DFT results

| formula | space group | theory | result |
|---|---|---|---|
| FeP₄O₁₂ | Pnma, No. 62 | r2SCAN+U | field gradient Vzz (Fe) -0.70 ×10²¹ V/m²; field gradient's asymmetry (Fe) 0.40 |
| AlGa₂Au₄Ca | R3̄m, No. 166 | r²SCAN | interband ε2 (3 eV) 9.3; interband ε2 (5 eV) 3.9 |
| AlCuPt₆ | P4/mmm, No. 123 | r²SCAN | width of hyperbolic range 0.00 eV; mean interband ε2 from 800 to 2500 nm 40 |
| CaCuO2 | C2/m | r2SCAN+SOC | orbital moments (spins along b, Cu) 0.024 μB; orbital moments (spins along [0.24 0 1], Cu) 0.023 μB |